Calculated properties

Task: estimate the scalar-relativistic r²SCAN result for an isolated pair of neutral Kr and Pd atoms (lowest electronic state found, positive if the Pd end is positive).
Answer: dipole moment (1.3 Å apart) 1.59 D, dipole moment (1.4 Å apart) 1.62 D, dipole moment (1.5 Å apart) 1.52 D, dipole moment (1.6 Å apart) 1.32 D, dipole moment (1.8 Å apart) 0.83 D and dipole moment (2 Å apart) 0.33 D

Task: estimate the PBE0-D3(BJ) result for gaseous TiCl3(NH2).
Answer: dipole moment 2.93 D, HOMO energy -8.51 eV, theoretical HOMO-LUMO gap 5.37 eV, zero-point energy 75.2 kJ/mol, standard entropy at 298 K 384 J/(mol K) and harmonic wavenumber of the strongest infrared band 493 cm-1

Task: estimate the scalar-relativistic r²SCAN result for the isolated neutral Br–Nb diatomic system (lowest electronic state found, positive if the Nb end is positive).
Answer: dipole moment (1.3 Å apart) -0.87 D, dipole moment (1.4 Å apart) -0.23 D, dipole moment (1.5 Å apart) 0.14 D, dipole moment (1.6 Å apart) 0.37 D, dipole moment (1.8 Å apart) 0.86 D and dipole moment (2 Å apart) 1.52 D

Task: estimate the ωB97M-V without VV10//ωB97X-D3(BJ) result for gaseous FeO2 (name: iron dioxide) (remark: a ground state's spin is unsure).
Answer: dipole moment 4.15 D

Q: What does ωB97X-D3(BJ) give for gaseous Rh(C2H4)Cp?
A: The dipole moment is 0.88 D.

Q: What does scalar-relativistic r²SCAN give for the isolated neutral Ti–Kr diatomic system (lowest electronic state found, positive if the Kr end is positive)?
A: The dipole moment (0.6 Å apart) is 2.74 D, the dipole moment (0.7 Å apart) is 2.16 D, the dipole moment (0.8 Å apart) is 0.44 D, the dipole moment (0.9 Å apart) is 0.99 D, the dipole moment (1 Å apart) is 0.52 D and the dipole moment (1.1 Å apart) is 0.48 D.

Q: What does scalar-relativistic r²SCAN give for the isolated neutral C–Ar diatomic system (lowest electronic state found, positive if the Ar end is positive)?
A: The dipole moment (2.4 Å apart) is 1.17 D.

Q: What does PBE0-D3(BJ) give for gaseous MgI?
A: The dipole moment is 3.28 D, the HOMO energy is -5.68 eV, the theoretical HOMO-LUMO gap is 2.75 eV, the zero-point energy is 1.8 kJ/mol, the standard entropy at 298 K is 253 J/(mol K) and the harmonic wavenumber of the strongest infrared band is 308 cm-1.

Task: estimate the ωB97X-D3(BJ) result for gaseous AlH2(C2H5).
Answer: dipole moment 0.80 D

Q: What does PBE0-D3(BJ) give for gaseous AlMeCl2(NMe3)?
A: The dipole moment is 6.29 D, the HOMO energy is -7.83 eV, the theoretical HOMO-LUMO gap is 7.30 eV, the zero-point energy is 428.6 kJ/mol, the standard entropy at 298 K is 448 J/(mol K) and the harmonic wavenumber of the strongest infrared band is 510 cm-1.

Q: What does scalar-relativistic r²SCAN give for an isolated pair of neutral Y and I atoms (lowest electronic state found, positive if the I end is positive)?
A: The dipole moment (0.35 Å apart) is -2.18 D, the dipole moment (0.4 Å apart) is 1.44 D, the dipole moment (0.45 Å apart) is -0.55 D, the dipole moment (0.5 Å apart) is -2.94 D, the dipole moment (0.6 Å apart) is -3.27 D and the dipole moment (0.7 Å apart) is -2.73 D.

Task: estimate the scalar-relativistic r²SCAN result for an isolated pair of neutral Rb and Rh atoms (lowest electronic state found, positive if the Rh end is positive).
Answer: dipole moment (0.3 Å apart) -2.66 D, dipole moment (0.35 Å apart) 4.76 D, dipole moment (0.4 Å apart) -0.31 D, dipole moment (0.45 Å apart) 0.24 D, dipole moment (0.5 Å apart) -0.05 D and dipole moment (0.6 Å apart) 0.71 D

Task: estimate the ωB97M-V without VV10//ωB97X-D3(BJ) result for gaseous Al(SH)2 (name: bis(sulfanyl)aluminium).
Answer: dipole moment 2.26 D

Q: What does PBE0-D3(BJ) give for gaseous VCl3(NiPr2)?
A: The dipole moment is 5.20 D, the HOMO energy is -7.23 eV, the theoretical HOMO-LUMO gap is 3.80 eV, the zero-point energy is 524.3 kJ/mol, the standard entropy at 298 K is 528 J/(mol K) and the harmonic wavenumber of the strongest infrared band is 469 cm-1.

Task: estimate the scalar-relativistic r²SCAN result for the isolated neutral C–Sn diatomic system (lowest electronic state found, positive if the Sn end is positive).
Answer: dipole moment (1.6 Å apart) 1.59 D and dipole moment (1.8 Å apart) 2.02 D

Q: What does ωB97X-D3(BJ) give for gaseous RuO3(NHSi(NH2)3)(OH) (remark: a species has a lower, rearranged form)?
A: The dipole moment is 3.09 D.